DFT results

With r2SCAN, we obtain for W3VMn8 [P3m1, No. 156] (-1.2% (0001) biaxial strain) a strain perpendicular to the (0001) plane of 1.131 %.
With r2SCAN, we obtain for PdCu2Te6 [P-31m] (+1.5% biaxial strain in the (0001) plane) a strain perpendicular to the (0001) plane of -1.398 %.
Calculations on Sr2AgHgBi2 [P3m1, No. 156] (-1.5% (0001) biaxial strain) with r2SCAN yield a strain perpendicular to the (0001) plane of 1.482 %.
Calculations on ordered Cd0.5Zn0.5Se [P3m1, No. 156] (-2.4% (0001) biaxial strain) with PBEsol yield a strain perpendicular to the (0001) plane of 1.804 %.